[r²SCAN] tetragonal potassium osmate in I4/mmm, no. 139, spin-restricted: ρ = 5.54 g/cc, cohesive energy E_c = 4.52 eV/atom, Fermi-level density of states = 1.128 per eV per atom